First-principles data

| compound | symmetry | theory | shear modulus of elasticity [GPa] | Young's modulus [GPa] |
|---|---|---|---|---|
| Sr2BiI | Fd-3m | r2SCAN+rVV10 | 15 | 37 |
| 3R-LiTiS2 | R-3m | r²SCAN | 46 | 112 |